Simulation summary

wurtzite GaN with Gd on 33.3% of the cation sites, (0001) film at +2% biaxial strain, one quasi-random Ga32Gd16N48 cell / r2SCAN (remark: not checked against measurements) / longitudinal sound speed along c at open circuit: 5.84 km/s
adsorbed CH₃CHCH₃ on Co/Si-terminated CoSi(100) / optB88-vdW//rev-vdW-DF2 (remark: the same calculation in rev-vdW-DF2 missed its lab check) / formation energy (against CH4(g) and H2(g)): 1.29 eV